With LAK on r2SCAN geometries, we obtain for an O atom (bonded to 1 In, 1 Ga and 1 Zn; 3.07 Å from the defect) at interstitial H (charge +1; as a hydroxyl; nearest metals Zn at 2.5 Å, Zn at 2.6 Å, In at 2.7 Å, Zn at 2.9 Å and Zn at 3.0 Å) in amorphous InGaZnO4 (cooled at 3 K/ps) (remark: such values missed their lab check; a learned potential made the glass) a quadrupole coupling C_Q of ¹⁷O of 4.85 MHz.